First-principles data

PET-OMat-S (machine-learned potential) predicts that orthorhombic ZnHg₃STe₃ (Amm2, orthorhombic) has a shear modulus (Hill average) of 14.08 GPa, a Young's modulus (Hill average) of 37.56 GPa, a highest zone-centre vibration of the computed cell of 200.7 cm⁻¹, a Poisson's ratio (Hill average) of 0.334, a longitudinal speed of sound in a polycrystal of 2.857 km/s and a transverse speed of sound in a polycrystal of 1.426 km/s. MACE-MPA-0 (machine-learned potential) predicts that tetragonal TlAgTe (P4/nmm, tetragonal) has a shear modulus (Hill average) of 4.48 GPa, a Young's modulus (Hill average) of 12.68 GPa, an energy relative to the Pnma structure of -1.83 meV/atom, a Poisson's ratio (Hill average) of 0.414, a longitudinal speed of sound in a polycrystal of 1.946 km/s and a transverse speed of sound in a polycrystal of 0.745 km/s. PET-OMAD-S (machine-learned potential) predicts that tetragonal Zn₅Se₂Te₃ (I-4m2, tetragonal) has a shear modulus (Hill average) of 25.03 GPa, a Young's modulus (Hill average) of 65.05 GPa, an elastic constant C11 of 95.60 GPa, an elastic constant C12 of 24.86 GPa, an elastic constant C13 of 42.97 GPa and an elastic constant C33 of 73.78 GPa. SevenNet-0 (machine-learned potential) gives tetragonal Al₄Ta₂Ti (I4/mmm, tetragonal) a shear modulus (Hill average) of 18.26 GPa, a Young's modulus (Hill average) of 52.13 GPa, an elastic constant C11 of 167.7 GPa, an elastic constant C12 of 121.0 GPa, an elastic constant C13 of 93.48 GPa and an elastic constant C33 of 142.3 GPa. SevenNet-l3i5 (machine-learned potential) gives cubic Ga₄YSr (F-43m, cubic) a shear modulus (Hill average) of 16.22 GPa, a Young's modulus (Hill average) of 44.51 GPa, an elastic constant C11 of 79.21 GPa, an elastic constant C12 of 47.52 GPa, an elastic constant C44 of 16.47 GPa and a highest zone-centre vibration of the computed cell of 190.6 cm⁻¹. MACE-MPA-0+D3(BJ) (machine-learned potential) gives monoclinic AuLi₄I₂Cl (P2/m, monoclinic) a shear modulus (Hill average) of 16.07 GPa, a Young's modulus (Hill average) of 40.18 GPa, a Poisson's ratio (Hill average) of 0.250, a longitudinal speed of sound in a polycrystal of 3.119 km/s, a transverse speed of sound in a polycrystal of 1.801 km/s and an elastic Debye temperature of 214.0 K. SevenNet-l3i5 (machine-learned potential) gives monoclinic Ga₂Al₂GeO₈ (C2/m, monoclinic) a shear modulus (Hill average) of 77.59 GPa, a Young's modulus (Hill average) of 200.3 GPa, a highest zone-centre vibration of the computed cell of 836.6 cm⁻¹, an energy of mixing from Ga4GeO8 and Al4GeO8 in the C2/m structure of 12.25 meV/atom, a Poisson's ratio (Hill average) of 0.291 and a longitudinal speed of sound in a polycrystal of 7.549 km/s. PET-MAD-S 1.6 (machine-learned potential) gives cubic AgLaMgNa (F-43m, cubic) a shear modulus (Hill average) of 11.42 GPa, a Young's modulus (Hill average) of 30.78 GPa, an elastic constant C11 of 41.61 GPa, an elastic constant C12 of 29.66 GPa, an elastic constant C44 of 17.59 GPa and a Poisson's ratio (Hill average) of 0.347. PBEsol predicts that orthorhombic CdMg₃Ba₂Sb₄ (C222, orthorhombic) has a shear modulus (Hill average) of 17.72 GPa, a Young's modulus (Hill average) of 45.97 GPa, a highest zone-centre vibration of the computed cell of 281.4 cm⁻¹, an energy of mixing from BaMg2Sb2 and BaCd2Sb2 in the I4/mmm structure of -5.656 meV/atom, a Poisson's ratio (Hill average) of 0.297 and a longitudinal speed of sound in a polycrystal of 3.403 km/s. PBEsol gives hexagonal YRbO₂ (P6₃/mmc, hexagonal) a shear modulus (Hill average) of 49.03 GPa, a Young's modulus (Hill average) of 123.9 GPa, an elastic constant C11 of 192.8 GPa, an elastic constant C12 of 57.83 GPa and an elastic constant C13 of 34.74 GPa. HSE06 predicts that cubic AlFeMnW (F-43m, cubic) has a shear modulus (Hill average) of 187.5 GPa, a Young's modulus (Hill average) of 458.1 GPa, an elastic constant C11 of 510.2 GPa, an elastic constant C12 of 156.4 GPa, an elastic constant C44 of 194.9 GPa and a Poisson's ratio (Hill average) of 0.222. MACE-MPA-0+D3(BJ) (machine-learned potential) gives triclinic W₂HgZn₃O₈ (P1, triclinic) a shear modulus (Hill average) of 32.36 GPa, a Young's modulus (Hill average) of 83.52 GPa, a highest zone-centre vibration of the computed cell of 823.0 cm⁻¹, a Poisson's ratio (Hill average) of 0.290, a longitudinal speed of sound in a polycrystal of 3.882 km/s and a transverse speed of sound in a polycrystal of 2.110 km/s. SevenNet-0 (machine-learned potential) gives TiNbAl6 (P4/mmm) a shear modulus (Hill average) of 27.36 GPa, a Young's modulus (Hill average) of 75.89 GPa, an elastic constant C11 of 158.1 GPa, an elastic constant C12 of 140.5 GPa, an elastic constant C13 of 65.48 GPa and an elastic constant C33 of 160.1 GPa. PET-OMat-S (machine-learned potential) predicts that Mg3Sc3Pt2 (P-62m) has a shear modulus (Hill average) of 30.13 GPa, a Young's modulus (Hill average) of 79.96 GPa, an elastic constant C11 of 117.9 GPa, an elastic constant C12 of 57.61 GPa, an elastic constant C13 of 61.98 GPa and an elastic constant C33 of 96.69 GPa. r2SCAN gives rhombohedral Ti₂MgCaO₆ (R3, rhombohedral) a shear modulus (Hill average) of 79.32 GPa, a Young's modulus (Hill average) of 204.2 GPa, a highest zone-centre vibration of the computed cell of 745.2 cm⁻¹, an energy of mixing from MgTiO3 and CaTiO3 in the R-3 structure of 9.479 meV/atom, a Poisson's ratio (Hill average) of 0.287 and a longitudinal speed of sound in a polycrystal of 8.330 km/s. PBEsol predicts that hexagonal Ga₂CuAuO₄ (P-6m2, hexagonal) has a shear modulus (Hill average) of 60.49 GPa, a Young's modulus (Hill average) of 162.4 GPa, an elastic constant C11 of 250.3 GPa, an elastic constant C12 of 95.51 GPa and an elastic constant C13 of 111.3 GPa. PET-OMAD-S+D3(BJ) (machine-learned potential) predicts that monoclinic Cs₄HCl₂Br (P2/m, monoclinic) has a shear modulus (Hill average) of 6.84 GPa, a Young's modulus (Hill average) of 17.78 GPa, a Poisson's ratio (Hill average) of 0.299, a longitudinal speed of sound in a polycrystal of 2.541 km/s, a transverse speed of sound in a polycrystal of 1.361 km/s and an elastic Debye temperature of 134.1 K. PET-OMAD-S (machine-learned potential) gives orthorhombic Pd₄NbTi (Pmmm, orthorhombic) a shear modulus (Hill average) of 65.97 GPa, a Young's modulus (Hill average) of 177.3 GPa, a Poisson's ratio (Hill average) of 0.344, a longitudinal speed of sound in a polycrystal of 5.158 km/s, a transverse speed of sound in a polycrystal of 2.514 km/s and an elastic Debye temperature of 340.8 K. PBEsol gives tetragonal Zn₂Sr₂OSe₂F₂ (I4/mmm, tetragonal) a shear modulus (Hill average) of 31.73 GPa, a Young's modulus (Hill average) of 82.96 GPa, an elastic constant C11 of 133.7 GPa, an elastic constant C12 of 78.38 GPa and an elastic constant C13 of 48.27 GPa. r2SCAN predicts that monoclinic Hg₂ZnTeSSe (P2₁, monoclinic) has a shear modulus (Hill average) of 18.01 GPa, a Young's modulus (Hill average) of 48.50 GPa, a Poisson's ratio (Hill average) of 0.346, a longitudinal speed of sound in a polycrystal of 3.294 km/s and a transverse speed of sound in a polycrystal of 1.597 km/s. Stillinger-Weber (force field) gives rhombohedral CdHgSTe (R3m, rhombohedral) a shear modulus (Hill average) of 20.77 GPa, a Young's modulus (Hill average) of 54.69 GPa, an elastic constant C11 of 75.98 GPa, an elastic constant C12 of 34.66 GPa, an elastic constant C13 of 34.62 GPa and an elastic constant C33 of 88.21 GPa. PET-MAD-S 1.6 (machine-learned potential) gives tetragonal CuRuTi (I4mm, tetragonal) a shear modulus (Hill average) of 68.52 GPa, a Young's modulus (Hill average) of 180.0 GPa, an elastic constant C11 of 237.4 GPa, an elastic constant C12 of 145.1 GPa, an elastic constant C13 of 117.8 GPa and an elastic constant C33 of 217.8 GPa. EAM (force field) predicts that cubic PdCuTi₆ (Pm-3, cubic) has a shear modulus (Hill average) of 22.06 GPa, a Young's modulus (Hill average) of 61.90 GPa, an elastic constant C11 of 212.8 GPa, an elastic constant C12 of 52.54 GPa, an elastic constant C44 of 5.50 GPa and a Poisson's ratio (Hill average) of 0.403. PBEsol gives Zn2HgSbI3 (Pm) a shear modulus (Hill average) of 6.67 GPa, a Young's modulus (Hill average) of 17.54 GPa, a Poisson's ratio (Hill average) of 0.315, a longitudinal speed of sound in a polycrystal of 2.139 km/s and a transverse speed of sound in a polycrystal of 1.113 km/s. SevenNet-0 (machine-learned potential) gives orthorhombic AlZnMoTi (Pmmm, orthorhombic) a shear modulus (Hill average) of 33.35 GPa, a Young's modulus (Hill average) of 92.87 GPa, a Poisson's ratio (Hill average) of 0.392, a longitudinal speed of sound in a polycrystal of 5.394 km/s, a transverse speed of sound in a polycrystal of 2.270 km/s and an elastic Debye temperature of 308.9 K. SevenNet-l3i5 (machine-learned potential) gives NiNbVO6 (P1) (remark: doubtful) a shear modulus (Hill average) of 38.61 GPa, a Young's modulus (Hill average) of 101.7 GPa, a Poisson's ratio (Hill average) of 0.317, a longitudinal speed of sound in a polycrystal of 5.623 km/s, a transverse speed of sound in a polycrystal of 2.913 km/s and an elastic Debye temperature of 422.8 K. PET-MAD-S 1.6 (machine-learned potential) predicts that rhombohedral BiK₂CsF₆ (R3, rhombohedral) has a shear modulus (Hill average) of 7.91 GPa, a Young's modulus (Hill average) of 21.55 GPa, an elastic constant C11 of 48.39 GPa, an elastic constant C12 of 30.99 GPa, an elastic constant C13 of 17.76 GPa and an elastic constant C33 of 25.89 GPa. SevenNet-0 (machine-learned potential) gives rhombohedral HgCd₂O₃ (R-3m, rhombohedral) a shear modulus (Hill average) of 16.14 GPa, a Young's modulus (Hill average) of 45.87 GPa, an elastic constant C11 of 117.1 GPa, an elastic constant C12 of 66.10 GPa, an elastic constant C13 of 80.74 GPa and an elastic constant C33 of 224.8 GPa. r2SCAN+D3(BJ) gives monoclinic TaNaOCl₄ (C2, monoclinic) a shear modulus (Hill average) of 12.26 GPa, a Young's modulus (Hill average) of 31.34 GPa and a Poisson's ratio (Hill average) of 0.278. MACE-MPA-0 (machine-learned potential) gives monoclinic TiSc₄O₈ (C2/m, monoclinic) a shear modulus (Hill average) of 56.97 GPa, a Young's modulus (Hill average) of 146.5 GPa, a Poisson's ratio (Hill average) of 0.286, a longitudinal speed of sound in a polycrystal of 7.265 km/s, a transverse speed of sound in a polycrystal of 3.979 km/s and an elastic Debye temperature of 567.3 K. MACE-MPA-0 (machine-learned potential) gives tetragonal Zr₂HfSiO₈ (P-42m, tetragonal) a shear modulus (Hill average) of 82.59 GPa, a Young's modulus (Hill average) of 222.0 GPa, an elastic constant C11 of 376.8 GPa, an elastic constant C12 of 165.7 GPa, an elastic constant C13 of 166.1 GPa and an elastic constant C33 of 385.4 GPa. PET-MAD-S 1.6 (machine-learned potential) predicts that tetragonal Mg₄PbSeTe₄ (I4/mmm, tetragonal) has a shear modulus (Hill average) of 30.16 GPa, a Young's modulus (Hill average) of 74.30 GPa, an elastic constant C11 of 85.34 GPa, an elastic constant C12 of 32.48 GPa, an elastic constant C13 of 22.48 GPa and an elastic constant C33 of 90.22 GPa.